Calculated properties

Formula & Space group & Method & Remark & Highest Γ-point phonon frequency [1/cm] \\
\hline
YTi$_2$N$_3$ & P$\bar{3}$m1, No. 164 & vdW-DF2 & without LO-TO splitting & 520 \\
BaSrMgAs$_2$ & Cmc2$_1$, No. 36 & r²SCAN & without LO-TO splitting & 269 \\
CaZnP & C2/m, No. 12 & PET-MAD-S 1.6+D3(BJ) (machine-learned potential) & without LO-TO splitting & 295 \\
MgHg$_2$Zn$_2$Se$_5$ & Imm2, No. 44 & GGA-PBEsol & without LO-TO splitting & 310 \\